DFT results

Holes in Sr3TiO5 (I4/mcm) was studied in HSE06+SOC, where its thermoelectric power (TEP) at 900 K with doping of 1e+18 per cubic centimetre equals 856 μV/K, its thermoelectric power (TEP) at 900 K with doping of 1e+19 per cubic centimetre equals 657 μV/K, its thermoelectric power (TEP) at 900 K with doping of 1e+20 per cubic centimetre equals 459 μV/K and its thermoelectric power (TEP) at 900 K with doping of 1e+21 per cubic centimetre equals 260 μV/K.